Q: What does r2SCAN ΔSCF give for an O atom (bonded to 1 Al at 1.85 Å and 3 Hf at 2.04 to 2.76 Å; 1.8 Å into the amorphous HfO2 from the electrode's outer plane) in a stack of Ti$_3$AlC(001)/a-HfO$_2$/Ti$_3$AlC(001) stack (remark: atoms' shifts narrowly missed their lab check; one small model of the interface; the stack's own moments are left out; the oxide's binding energies are probably too high)?
A: The O 1s BE (vs. E$_F$, calibrated to one measured line) is 530.83 eV.

Task: estimate the r2SCAN+rVV10 result for a substrate-free ZrO$_2$ film with a thickness of 6 cation layers, cut parallel to the (100) plane of the polar Pca21 crystal (polar along c, each face carrying 2 H$_2$O per 26 Å² surface cell) (remark: not checked against measurements).
Answer: mean surface M–(μ_2-O) bond distance 2.02 Å, average Bader charge of 2-fold coordinated surface O -1.26 e, mean surface M–(μ_3-O) bond distance 2.14 Å, average Bader charge of 3-fold coordinated surface O -1.34 e, mean bond distance from surface OH to its 2 neighbouring cations 2.21 Å and average Bader charge per surface OH group with 2 cation neighbors -0.70 e

Q: What does r2SCAN-D4//ωB97X-D3(BJ) give for the gas-phase ion-pair formation e⁻ + HfMe(OMe) → Hf(OMe)⁺ + CH3⁻ + e⁻ (remark: not checked against measurements)?
A: The thermodynamic energy threshold E$_{thr}$ at 0 K is 8.87 eV.

Q: What does PBEsol + Boltzmann transport with a constant mean free path give for Pt$_2$Al$_3$ (P$\bar{3}$m1, #164) (at the r2SCAN equilibrium geometry) (remark: the same calculation in r2SCAN missed its lab check)?
A: The ordinary Hall coefficient R$_0$ at 295 K in a weak field parallel to a (negative for electron-like carriers) is 4.17 ×10⁻¹⁰ m³/C, the weak-field ordinary Hall constant at 295 K for a c-axis field (positive if hole-like) is 4.76 ×10⁻¹⁰ m³/C and the orientationally averaged weak-field ordinary Hall coefficient at 295 K is 4.36 ×10⁻¹⁰ m³/C.

Q: What does r2SCAN with HSE06 band edges give for Be on the Si site in β-SiC (optimal growth conditions for doping, Be at -0.43 eV and Si at -0.59 eV on a chemical-potential scale where the pure elements are 0) (remark: not checked against measurements)?
A: The E$_{form}$ at the VBM (q = -1) is 4.53 eV, the E$_{form}$ at the VBM (q = -2) is 5.95 eV and the defect formation energy with E$_F$ halfway between the VBM and CBM is 3.41 eV.

Task: estimate the r2SCAN-D4//ωB97X-D3(BJ) result for the gas-phase electron-impact dissociative ionization AcOH + e⁻ → H⁺ + OAc + 2e⁻ (parent molecule: acetic acid).
Answer: thermodynamic energy threshold E$_{thr}$ at 0 K 17.85 eV

Q: What does DD-PBE0 on HSE06 geometries give for S on the N site in beta-Si$_3$N$_4$ (P6$_3$/m, #176) (charge -2, spin 1/2, on the N site with 3 Si at a mean 1.74 Å, about C1 symmetry, nucleus: Si with 4 N at 1.69 to 1.75 Å, 5.46 Å from the atom with the most spin) (remark: this charge is never the stable one; the isotropic part lacks core polarization)?
A: The ²⁹Si Fermi contact term is -18.1 MHz and the A$_{dip}$(²⁹Si) (A∥ = A$_{iso}$ + 2A_dip) is -1.04 MHz.

Task: estimate the rev-vdW-DF2 result for Ta lattice-matched in-plane to an Au(110) substrate (remark: the same calculation in r2SCAN+rVV10 missed its lab check on wetting).
Answer: ΔE$_f$ (ML 1) per atom vs. unstrained bulk metal, negative for wetting 1.35 eV, energy change per atom on transferring metal from its unstrained bulk to monolayer 2 0.05 eV, energy change per atom on transferring metal from its unstrained bulk to monolayer 3 0.04 eV, change in surface energy on adding the first monolayer, relative to the bulk metal 1.79 J/m^2, cohesive energy per atom of the first monolayer on the substrate, including film–substrate bonding, vs. free atoms (positive = bound) 6.91 eV and E$_{buried}$ − E$_{overlayer}$ per film atom, for the first monolayer under the top substrate layer -1.22 eV

Q: What does r²SCAN give for Ir-site Fe at the (111) ISF in Ir (Fm$\bar{3}$m, #225)?
A: The Bader charge of Fe at the site nearest the fault plane is 0.89 e, the distance between iron and its closest atom, for Fe on the site nearest the fault plane is 2.699 Å, the Q$_{Bader}$(Fe), far from the fault is 0.89 e, the distance between Fe and its closest neighboring atom, far from the fault is 2.699 Å and the defect relaxation volume away from the fault, in the bulk-like region is -1.5 Å^3.

Q: What does r²SCAN give for As on the Si site at the (011) twin boundary in C54 TiSi$_2$ (Si site, 1.1 Å from GB plane, Γ = 1/(1.13 nm²), axes a < b < c) (remark: not checked against measurements)?
A: The solute segregation energy, referenced to a substitutional site in bulk TiSi$_2$ (negative values favour segregation) is 0.18 eV.

Task: estimate the ωB97X-D3(BJ) result for the gas-phase ligand-exchange reaction SiH$_3$N(CH$_3$)$_2$ + SiH$_2$Cl$_2$ → SiH$_3$Cl + SiH$_2$ClN(CH$_3$)$_2$.
Answer: ΔS$_{rxn}$ at 298 K and 1 bar -10.1 J/(mol K) and ΔZPE of reaction 1.0 kJ mol⁻¹

Task: estimate the PBE0-D3(BJ)//ωB97X-D3(BJ) result for the gas-phase reaction between MoO$_2$Br$_2$ and SiH$_4$ yielding the addition product Mo(SiH$_3$O)(OH)Br$_2$ (remark: not checked against measurements).
Answer: ΔH‡(298 K) relative to separated reactants on the singlet surface 152.7 kJ mol⁻¹

Task: estimate the harmonic transition-state theory on RPBE//rev-vdW-DF2 result for the decomposition of surface-bound Co(CO)$_3$(NO) to surface-bound Co(CO)$_3$ and NO on silicon-terminated CoSi$_2$(111) (remark: the path may rise further; only an estimate, as no saddle converged; the reactant is unbound in this method, so this means little).
Answer: log₁₀ of the forward rate constant k$_f$ (s⁻¹) at 200 °C 3.7, log₁₀ of the forward rate constant k$_f$ (s⁻¹) at 300 °C 5.1 and log₁₀ of the forward rate constant k$_f$ (s⁻¹) at 400 °C 6.2

Task: estimate the r2SCAN-D4//ωB97X-D3(BJ) result for the gas-phase dissociative ionization e⁻ + WF5(OiPr) → WF4(OiPr) + F⁺ + 2 e⁻ (remark: not checked against measurements).
Answer: thermodynamic energy threshold E$_{thr}$ at 0 K 22.85 eV

Q: What does r²SCAN give for a Zr vacancy in HfZrO$_4$ (Pc, #7) (overall spin moment 0 μB when the defect charge is -2, 1 μB when it is -3, metastable arrangement when it is -3) (remark: one charge is never the lowest (negative U); this method missed its lab check)?
A: The trap level E$_t$ − E$_v$ (−2/−3) is 1.20 eV and the trap depth E$_c$ − E$_t$ (−2/−3) is 3.27 eV.

Q: What does DFT-LDA give for SrTiO$_3$ crystallized in a perovskite lattice ((111) film at +0.5% biaxial strain, space group Cc, pseudocubic axes a ≤ b ≤ c) (remark: the same calculation in PBEsol on the r2SCAN+rVV10 structure missed its lab check)?
A: The clamped-ion permittivity ε$_∞$,a is 6.36, the b-axis optical permittivity is 6.33 and the electronic (ion-clamped) permittivity along c is 6.33.